Simulation summary

MACE-MPA-0 (machine-learned potential) run on (101̄0) dhcp palladium surface, 4.7 Å slab finished: E_surf = 1.35 J/m2; vs expt.: Pd (fcc, Fm-3m): mean surface energy 2.1 J/m²
MEAM (force field) run on B2 AlPd [Pm-3m], (110) surface, 4.3 Å film finished: E_surf = 1.45 J/m2
r2SCAN meta-GGA run on (112̄0) nitrate of potash-III surface, 11.0 Å slab finished: E_surf = 0.22 J/m2
SevenNet-0 (machine-learned potential) run on (111) fluorite europous fluoride surface, 6.6 Å slab finished: E_surf = 0.29 J/m2